Crystal  Method  Remark  Barrier to cross the sheet from its landing position [eV]
one iridium atom on free-standing monolayer 1H-TaS$_{2}$ with one tantalum vacancy  RPBE on rev-vdW-DF2 geometries  not checked against measurements; a trap on the path costs more to leave; leaving the opening costs more  0.03